1. α-cristobalite SiO2(101) with 4.9 single silanols per nm², Cl atom (in Cl3HHfInO2; bonded to Hf; accepting 2 H bonds from O) of the adsorbed product of the step In-O-H* + HfCl4 → In-O-HfCl3* + HCl (earlier: InMe3 binds at O-H and loses Me as CH4, then H2O replaces the grafted group's Me with OH, releasing CH4 (twice)), coverage 0.61 per nm²: r2SCAN+rVV10 (remark: the product may have lower forms) bond length d(Cl-Hf) 2.52 Å, closest H···acceptor contact distance in hydrogen bonds received from O–H groups 2.10 Å, height h above the top non-H atom of the adsorbate-free slab 1.8 Å
2. H–Si(110) (one Si–H bond per top-layer atom), Cl atom (in Cl3Hf; bonded to Hf; one of 3 alike) of the adsorbed product of the step Si-H* + HfCl4 → Si-HfCl3* + HCl, adsorbate coverage of 0.80 per nm²: r2SCAN+rVV10 (remark: the product may have lower forms) bond length d(Cl-Hf) 2.30 Å, height h above the top non-H atom of the adsorbate-free slab 3.5 Å